Computed values

ZrNbAlC [P-6m2], (11-20) facet, slab thickness = 6.3 Å / r2SCAN meta-GGA / surface energy γ: 2.3 J m-2
Li2NiIn [F-43m], (1 1 0) facet, slab thickness = 8.7 Å / DFT (PBEsol) / work function φ: 4.0 eV
HgAl2SeTe3 [P1], S substituting for Se, 1 in 5 / B3LYP / calculated largest energy gap near the Fermi level: 2.191 eV / calculated energy gap between occupied and unoccupied states: 2.191 eV
HfPd14Ag [P4/mmm], neutral Hf_Pd (site 2 of 5), 32-atom supercell / r2SCAN meta-GGA / mean outward displacement of first-shell atoms from the defect site: -0.016 angstrom / max. displacement of host atoms: 0.022 angstrom
BaPd4B [Pnma], Ag_Pd (11-fold site), substituted fraction x = 1/16 / r2SCAN meta-GGA / substitution energy: 0.6 eV
Hg3Zn2Se2Te3 [Cm], (010) surface, 6.5 Å film / HSEsol / calculated bandgap energy: 1.7 eV
CdZnO2 [Pna21], (100) surface, 8.8 Å film / MACE-MPA-0 (machine-learned potential) / surface energy γ: 0.7 J m-2
Mo2PtC [P-3m1], (10-10) facet, slab thickness = 5.0 Å / DFT-LDA / work function φ: 4.6 eV
PbRu2ZrO6 [R3], neutral V_Zr, 40-atom supercell / DFT (PBEsol) / DOS within ~0.4 eV of E_F: 0.635 states/eV per atom / degree of spin polarisation around E_F: -14.27 % / cell spin magnetic moment: 5.743 μB / largest on-site spin moment: 0.725 μB
Fe2Pd6Ag [C2/m], (0 0 1) facet, slab thickness = 7.6 Å / DFT (PBEsol) / surface energy γ: 2.1 J m-2
Sn5S2Se8 [C2/m] / r²SCAN+D3(BJ) / cell volume per atom: 26 Å3/atom
BaCaSb [P4/nmm] / r2SCAN meta-GGA / DOS within ~0.4 eV of E_F: 1.125 states/eV per atom
HfVSe3Te [Cm] / DFT (PBEsol) (remark: doubtful: it includes the strain energy of another functional's geometry) / ΔH_f: -0.9 eV/atom
HfPt2Si2 [I4/mmm], (1 0 0) facet, slab thickness = 3.9 Å / r2SCAN meta-GGA / average nearest-neighbor distance: 2.440 angstrom / slab thickness between the outermost nuclei: 2.359 angstrom / smallest interatomic separation: 2.360 angstrom
Hf2CN [R3m], neutral V_C, relative to the pure elements, supercell of 28 atoms / MACE-MPA-0 (machine-learned potential) / formation energy: 1.6 eV
In2Ga4AlSb7 [Imm2], neutral Sb vacancy (next to 1 Al and 3 Ga), 28-atom cell, from the pure elements / optPBE-vdW (remark: doubtful: it includes the strain energy of another functional's geometry) / formation energy: 2.0 eV
BaBi2O6 [Fddd] / optPBE-vdW / m_h* (harmonic average over directions): 2.012 m_0
Nb2CoSi2 [C2/m], (001) surface, 15.9 Å film / PET-OMat-S (machine-learned potential) / surface energy γ: 2.2 J m-2
Ge4TeSe3 [R-3m] / rVV10 / ΔH_f: -0.2 eV/atom
MgZn3S2Te2 [P3m1], neutral V_Mg (next to 1 S and 3 Te), relative to the pure elements, supercell of 48 atoms / PET-OMat-S (machine-learned potential) / formation energy: 2.5 eV
BaRuZnP, (100) surface slab, thickness: approx. 8 Å, indexing: ordered cell, substitution: Fe for outermost Ru / HSE06 hybrid DFT / magnetic moment: 0.3 Bohr magnetons per atom
Ag2RhCl6 [R-3], nanosheet, layer count 1 / HSE06+D3(BJ) / calculated bandgap energy: 0.0 eV
PdZnIn4 [P4/mmm], Al_In, substituted fraction x = 1/16 / optB88-vdW / DOS within ~0.4 eV of E_F: 0.334 states/eV per atom
SrIrCuO5 [C2/c] / MACE-MPA-0 (machine-learned potential) / cell volume per atom: 13 Å3/atom
Sr3HfFe2O9 [P-3m1], Ru substituting for Fe, 1 in 6 / PBEsol+U / cell spin magnetic moment: 24 μB
rhombohedral potassium niobate, Cs_K, substituted fraction x = 1/9 / MACE-MPA-0+D3(BJ) (machine-learned potential) / substitution energy: 1.2 eV
Rh4Cu3NiAl4 [Amm2] / N12 (remark: doubtful: this method may have relaxed the cell to another structure than the given one) / cell volume per atom: 15 Å3/atom
Co2Ag3Cu3 [C2/m] / DFT (PBEsol) / DOS within ~0.4 eV of E_F: 0.708 states/eV per atom / degree of spin polarisation around E_F: -58.31 % / largest on-site spin moment: 1.726 μB
CmSe2 [P4/nmm] / DFT (PBEsol) / lattice parameter along the a axis: 4.049 angstrom / unit-cell edge length c: 8.306 angstrom
Sr2MgIr4Ge3 [P-4m2], Li_Mg, substituted fraction x = 1/4 / HSE06 hybrid DFT / DOS within ~0.4 eV of E_F: 0.287 states/eV per atom
NiRhF6 [R-3], (10-10) facet, slab thickness = 4.3 Å / DFT-LDA / calculated bandgap energy: 0.0 eV
BaPdGa [P63/mmc], neutral V_Ba, relative to the pure elements, supercell of 24 atoms / DFT (PBEsol) / formation energy: 2.9 eV